formula & space group & case & method & result \\
\hline
Sr$_5$La$_5$CuNi$_4$O$_{20}$ & P1, no. 1 & - & DFT (r2SCAN) & Wulff shape elongation 1.01; equilibrium morphology flatness 1.337; surface area fraction of the dominant form on the equilibrium crystal shape 36 %; average surface energy γ$_{avg}$ of the Wulff particle 1.13 J m-2; nanoparticle formation energy (size 5 nm) -2.507 eV per atom; sphericity Ψ of the equilibrium particle shape 0.89 \\
ZnAs & Pbca, no. 61 & - & r2SCAN+rVV10 & net spin moment 0.00 Bohr magnetons per atom \\
Th2Zr2N3 & C2/m & - & DFT (r2SCAN) & incompressibility 167 GPa \\
Gd$_4$Te$_7$ & P$\bar{4}$m2, no. 115 & H interstitial defect ($\mathrm{H_{i}}$) & DFT (r2SCAN) & E$_{bind}$ (single H interstitial) -0.22 eV; relaxation volume of one H interstitial 2.6 Å^3; change in total magnetization of the cell upon insertion of one H atom 0.06 μ_B \\
Hf$_4$CN$_3$ & R$\bar{3}$m, no. 166 & O interstitial defect ($\mathrm{O_{i}}$) & DFT (r2SCAN) & E$_{bind}$ (single O interstitial) 1.13 eV; relaxation volume of one O interstitial 12.1 Å^3; change in total magnetization of the cell upon insertion of one O atom 0.00 μ_B \\
Fe3Al & P63/mmc & - & DFT (r2SCAN) & mean atomic volume 12.2 Å³/atom \\
G-phase Nb$_6$Co$_{16}$Ge$_7$ & - & - & DFT (r2SCAN) & mean atomic volume 12.7 Å³/atom \\
Cu2HgSnTe2Se2 & C2 & - & hybrid DFT (HSE06) & calculated direct gap E$_g$^dir 0.37 eV; calculated SOC-corrected band gap 0.24 eV \\